Calculated properties

The (110) face of NbTi2O5 [C2/m, #12] was studied in r²SCAN, where its surface energy γ equals 1.09 J/m2.
Within r²SCAN, the (102) surface of ZnBeS2 [I-42d] is found to have a surface energy γ of 0.60 J/m2.
Within r²SCAN, the (011) face of Cr4Al3Mg4SbS16 [P2/m, #10] is found to have a surface energy γ of 0.93 J/m2.
The (111) face of CuAg2GeSe4 [I-42m, #121] was studied in r2SCAN+rVV10, where its surface energy γ equals 0.52 J/m2.
Within r²SCAN, the (01-12) face of SnCu16Ca7S16 [P-3m1, #164] is found to have a surface energy γ of 0.45 J/m2.
Within r²SCAN, the (131) surface of VNiB [Cmcm] (no spin) is found to have a surface energy γ of 3.01 J/m2.
The (11-21) face of Rh3LaGe2 [P6/mmm, #191] was studied in r2SCAN+rVV10, where its surface energy γ equals 1.70 J/m2.
Within r²SCAN, the (01-15) face of NiHg2TeO6 [R-3, #148] is found to have a surface energy γ of 0.96 J/m2.